According to r2SCAN (VASP, on a learned potential's structure, cutoff ev: 450, mesh ang: 48), a Σ11(113) copper grain boundary containing interstitial carbon at position 1 in a 3-fold supercell has a segregation energy per defect of -0.79 eV.
According to r2SCAN, a Σ3(112) grain boundary in W with O in hole 1 has a segregation energy per defect of -1.81 eV and an excess volume V$_{ex}$ of 0.561 Å.